Calculated properties

## amorphous InGaZnO4 of low density (4.75 g/cm³), O atom (bonded to 1 In, 1 Ga and 1 Zn; 3.81 Å from the defect) at interstitial H (charge -1; as a hydroxyl; nearest metals Ga at 2.4 Å, Zn at 2.7 Å, In at 2.7 Å, In at 2.9 Å and Ga at 2.9 Å)
LAK on r2SCAN geometries results
remark: such values missed their lab check; a learned potential made the glass; it may ionize in a larger cell; metals trap two of the electrons, and in HSE06 such forms are almost never as stable as charge +1
¹⁷O quadrupole coupling C_Q (eQV_zz/h): 4.84 MHz